Q: What does vdW-DF3-opt1 give for a W-for-Mo substitution in tetragonal ordered Ta0.5Nb0.5Mo (space group P4/mmm) (12.5% W doping)?
A: The near-Fermi-level density of states (DOS, window half-width ≈ 0.4 eV) is 0.736 states/eV per atom.

Task: estimate the optB88-vdW result for Cr substituting for Sn in L12 Pd3Sn (space group Pm-3m) (1 in 8) (remark: doubtful: the moment doesn't fit the electron count, so bands are partly filled on this k-mesh).
Answer: net spin magnetisation per cell 3.474 μB and maximum local spin moment 3.143 μB